DFT results

When tetragonal Mg5Ga2Sn (No. 140) is calculated with r²SCAN, the Vzz(Ga) is 1.61 ×10²¹ V/m², the EFG asymmetry (Ga) is 0.94, the Ga quadrupolar coupling constant CQ (absolute value) is 6.65 MHz, the highest-frequency Ga NQR line is 3.78 MHz, the Vzz(Sn) is 2.40 ×10²¹ V/m² and the EFG asymmetry (Sn) is 0.00. When trigonal TlHgScF6 (No. 149) is calculated with r²SCAN, the Vzz(F) is 4.78 ×10²¹ V/m² and the EFG asymmetry (F) is 0.82. When Pd3VS4 (P-43m) is calculated with r²SCAN, the Vzz(V) is 0.00 ×10²¹ V/m², the Vzz(S) is -8.94 ×10²¹ V/m², the EFG asymmetry (S) is 0.00, the S quadrupolar coupling constant CQ (absolute value) is 15.0 MHz and the highest-frequency S NQR line is 7.50 MHz. When matlockite-type SrBrF (P4/nmm) is calculated with r²SCAN, the Vzz(Sr) is 2.77 ×10²¹ V/m², the EFG asymmetry (Sr) is 0.00, the Sr quadrupolar coupling constant CQ (absolute value) is 20.4 MHz, the highest-frequency Sr NQR line is 3.40 MHz, the Vzz(Br) is -2.87 ×10²¹ V/m² and the EFG asymmetry (Br) is 0.00. When orthorhombic AgCr(SeO3)2 (No. 33) is calculated with r2SCAN+U, the Vzz(Ag) is -6.36 ×10²¹ V/m², the EFG asymmetry (Ag) is 0.92, the Vzz(Cr) is -1.45 ×10²¹ V/m², the EFG asymmetry (Cr) is 0.44, the Cr quadrupolar coupling constant CQ (absolute value) is 5.26 MHz and the highest-frequency Cr NQR line is 2.71 MHz. We ran r²SCAN on tetragonal BaTcO4 (No. 88) and found that its Vzz(Ba) is -3.23 ×10²¹ V/m², its EFG asymmetry (Ba) is 0.00, its Ba quadrupolar coupling constant CQ (absolute value) is 18.4 MHz, its highest-frequency Ba NQR line is 9.20 MHz, its Vzz(Tc) is -7.90 ×10²¹ V/m² and its EFG asymmetry (Tc) is 0.00. When monoclinic CsAgAcBr5 (No. 15) is calculated with r2SCAN+rVV10, the Vzz(Ac) is -10.3 ×10²¹ V/m² and the EFG asymmetry (Ac) is 0.94. When monoclinic Ca2InSi (No. 11) is calculated with r²SCAN, the Vzz(In) is 5.06 ×10²¹ V/m², the EFG asymmetry (In) is 0.74, the In quadrupolar coupling constant CQ (absolute value) is 94.4 MHz, the highest-frequency In NQR line is 15.0 MHz, the Vzz(Si) is 0.19 ×10²¹ V/m² and the EFG asymmetry (Si) is 0.65. When KCrP2O5S2 (C2) is calculated with r²SCAN, the Vzz(K) is 1.48 ×10²¹ V/m², the EFG asymmetry (K) is 0.97, the K quadrupolar coupling constant CQ (absolute value) is 2.15 MHz, the highest-frequency K NQR line is 1.24 MHz, the Vzz(Cr) is 2.69 ×10²¹ V/m² and the EFG asymmetry (Cr) is 0.20. When cubic Gd4RuCd (No. 216) is calculated with r²SCAN, the Vzz(Ru) is 6.21 ×10²¹ V/m², the EFG asymmetry (Ru) is 0.00, the Ru quadrupolar coupling constant CQ (absolute value) is 69.1 MHz, the highest-frequency Ru NQR line is 20.7 MHz, the Vzz(Cd) is -1.72 ×10²¹ V/m² and the EFG asymmetry (Cd) is 0.00. We ran r²SCAN on tetragonal NbPd2 (No. 139) and found that its Vzz(Nb) is -1.90 ×10²¹ V/m², its EFG asymmetry (Nb) is 0.00, its Nb quadrupolar coupling constant CQ (absolute value) is 14.7 MHz, its highest-frequency Nb NQR line is 2.46 MHz, its Vzz(Pd) is -4.45 ×10²¹ V/m² and its EFG asymmetry (Pd) is 0.00. When hexagonal LaNiAs (No. 194) is calculated with r²SCAN, the Vzz(La) is -4.33 ×10²¹ V/m², the EFG asymmetry (La) is 0.00, the La quadrupolar coupling constant CQ (absolute value) is 21.6 MHz, the highest-frequency La NQR line is 4.62 MHz, the Vzz(Ni) is 7.34 ×10²¹ V/m² and the EFG asymmetry (Ni) is 0.00. When orthorhombic Ba2NiCoN2 (No. 47) is calculated with r²SCAN, the Vzz(Ba) is -25.4 ×10²¹ V/m², the EFG asymmetry (Ba) is 0.01, the Ba quadrupolar coupling constant CQ (absolute value) is 145 MHz, the highest-frequency Ba NQR line is 72.5 MHz, the Vzz(Ni) is -1.14 ×10²¹ V/m² and the EFG asymmetry (Ni) is 0.93. When Ti6Sb2N (P-3m1) is calculated with r²SCAN, the Vzz(Ti) is -5.15 ×10²¹ V/m², the EFG asymmetry (Ti) is 0.91, the Ti quadrupolar coupling constant CQ (absolute value) is 30.7 MHz, the highest-frequency Ti NQR line is 6.00 MHz, the Vzz(Sb) is 0.61 ×10²¹ V/m² and the EFG asymmetry (Sb) is 0.00. We ran r²SCAN on tetragonal TlBa2YF8 (No. 119) and found that its Vzz(Tl) is -4.35 ×10²¹ V/m², its EFG asymmetry (Tl) is 0.00, its Vzz(Y) is 0.31 ×10²¹ V/m², its EFG asymmetry (Y) is 0.00, its Vzz(F) is 2.64 ×10²¹ V/m² and its EFG asymmetry (F) is 0.28. We ran r2SCAN+U+rVV10 on trigonal NaTlMn2I8 (No. 147) and found that its Vzz(Mn) is -1.01 ×10²¹ V/m², its EFG asymmetry (Mn) is 0.00, its Mn quadrupolar coupling constant CQ (absolute value) is 8.06 MHz and its highest-frequency Mn NQR line is 2.42 MHz. We ran r²SCAN on ScTiAu4Al2 (P4/mmm) and found that its Vzz(Sc) is -0.09 ×10²¹ V/m², its EFG asymmetry (Sc) is 0.00, its Sc quadrupolar coupling constant CQ (absolute value) is 0.472 MHz, its highest-frequency Sc NQR line is 0.101 MHz, its Vzz(Ti) is 0.25 ×10²¹ V/m² and its EFG asymmetry (Ti) is 0.00. We ran r2SCAN+rVV10 on Th6PSe3S2 (C2/m) and found that its Vzz(P) is 0.38 ×10²¹ V/m², its EFG asymmetry (P) is 0.31, its Vzz(S) is 0.40 ×10²¹ V/m², its EFG asymmetry (S) is 0.00, its S quadrupolar coupling constant CQ (absolute value) is 0.668 MHz and its highest-frequency S NQR line is 0.334 MHz. We ran r2SCAN+U on ushkovite (MgFe2(PO4)2(OH)2·8H2O) and found that its Vzz(Mg) is 0.64 ×10²¹ V/m², its EFG asymmetry (Mg) is 0.47, its Mg quadrupolar coupling constant CQ (absolute value) is 3.10 MHz, its highest-frequency Mg NQR line is 0.894 MHz, its Vzz(P) is -1.06 ×10²¹ V/m² and its EFG asymmetry (P) is 0.70. When RaFeN3 (Cmcm) is calculated with r²SCAN, the Vzz(Ra) is -7.86 ×10²¹ V/m², the EFG asymmetry (Ra) is 0.13, the Vzz(Fe) is -4.34 ×10²¹ V/m² and the EFG asymmetry (Fe) is 0.04. When monoclinic Y2NiAg (No. 11) is calculated with r²SCAN, the Vzz(Ni) is -2.57 ×10²¹ V/m², the EFG asymmetry (Ni) is 0.62, the Ni quadrupolar coupling constant CQ (absolute value) is 10.1 MHz, the highest-frequency Ni NQR line is 5.35 MHz, the Vzz(Ag) is -8.27 ×10²¹ V/m² and the EFG asymmetry (Ag) is 0.40. We ran r²SCAN on Gd3Co2Ge3 (Cmcm) and found that its Vzz(Co) is 4.94 ×10²¹ V/m², its EFG asymmetry (Co) is 0.86, its Co quadrupolar coupling constant CQ (absolute value) is 50.1 MHz and its highest-frequency Co NQR line is 9.90 MHz. We ran r2SCAN+rVV10 on monoclinic ordered Cs3AuI1.5Cl0.5 (No. 12) and found that its Vzz(Cl) is -0.27 ×10²¹ V/m², its EFG asymmetry (Cl) is 0.26, its Cl quadrupolar coupling constant CQ (absolute value) is 0.535 MHz and its highest-frequency Cl NQR line is 0.271 MHz. We ran r2SCAN+rVV10 on tetragonal PbZnCl4 (No. 141) and found that its Vzz(Cl) is 10.8 ×10²¹ V/m², its EFG asymmetry (Cl) is 0.72, its Cl quadrupolar coupling constant CQ (absolute value) is 21.3 MHz and its highest-frequency Cl NQR line is 11.5 MHz. When orthorhombic Hf2FeB2 (No. 65) is calculated with r²SCAN, the Vzz(B) is -0.15 ×10²¹ V/m², the EFG asymmetry (B) is 0.21, the B quadrupolar coupling constant CQ (absolute value) is 0.152 MHz and the highest-frequency B NQR line is 0.077 MHz. We ran r2SCAN+rVV10 on tetragonal LaCeCu2Bi2Sb2 (No. 99) and found that its Vzz(La) is 1.12 ×10²¹ V/m², its EFG asymmetry (La) is 0.00, its La quadrupolar coupling constant CQ (absolute value) is 5.56 MHz, its highest-frequency La NQR line is 1.19 MHz, its Vzz(Cu) is -0.43 ×10²¹ V/m² and its EFG asymmetry (Cu) is 0.05. We ran r2SCAN+U on trigonal RbUV2O8 (No. 164) and found that its Vzz(Rb) is -2.21 ×10²¹ V/m², its EFG asymmetry (Rb) is 0.00, its Rb quadrupolar coupling constant CQ (absolute value) is 7.12 MHz, its highest-frequency Rb NQR line is 3.56 MHz, its Vzz(V) is -2.70 ×10²¹ V/m² and its EFG asymmetry (V) is 0.00. We ran r2SCAN+rVV10 on triclinic C13H20ClN3O2 (No. 2) and found that its Vzz(Cl) is -2.43 ×10²¹ V/m², its EFG asymmetry (Cl) is 0.93, its Cl quadrupolar coupling constant CQ (absolute value) is 4.80 MHz and its highest-frequency Cl NQR line is 2.72 MHz. When cubic RuCd2H6 (No. 225) is calculated with r²SCAN, the Vzz(Ru) is 0.00 ×10²¹ V/m², the Vzz(Cd) is 0.00 ×10²¹ V/m², the Vzz(H) is 1.01 ×10²¹ V/m², the EFG asymmetry (H) is 0.00, the H quadrupolar coupling constant CQ (absolute value) is 0.070 MHz and the highest-frequency H NQR line is 0.052 MHz. When monoclinic C9H9N (No. 14) is calculated with r2SCAN+rVV10, the Vzz(N) is -8.88 ×10²¹ V/m², the EFG asymmetry (N) is 0.16, the N quadrupolar coupling constant CQ (absolute value) is 4.39 MHz and the highest-frequency N NQR line is 3.47 MHz. We ran r2SCAN+U on cubic Ni2Sc2O7 (No. 227) and found that its Vzz(Ni) is 1.02 ×10²¹ V/m², its EFG asymmetry (Ni) is 0.00, its Ni quadrupolar coupling constant CQ (absolute value) is 4.00 MHz, its highest-frequency Ni NQR line is 2.00 MHz, its Vzz(Sc) is -4.78 ×10²¹ V/m² and its EFG asymmetry (Sc) is 0.00. When monoclinic PbNb(PO4)2 (No. 12) is calculated with r²SCAN, the Vzz(P) is -3.32 ×10²¹ V/m² and the EFG asymmetry (P) is 0.58.